Simulation summary

PBEsol gives delafossite CuRhO2 (space group R-3m) (+0.75% shear strain between [0001] and [1-100]) (remark: doubtful) a mean electronic relative permittivity of 12.01 and a long-wavelength refractive index (mean over directions) of 3.465.
PBEsol predicts that TaTiGe2 (space group R-3m) has a volume of 17.2 Å³/atom.